Computed values

Ti-Pd-Zn compound Ti2PdZn (space group I4/mmm, no. 139), (100) surface plane, 7.7 Å slab / PET-MAD-S 1.6 (machine-learned potential) / surface energy per unit area 1.9 J/m²
MnP-type WP (space group Pnma), (010) surface, 8.1 Å film / rMS-RPBEl (remark: doubtful: it includes the strain energy of another functional's geometry) / surface energy per unit area 2.1 J/m²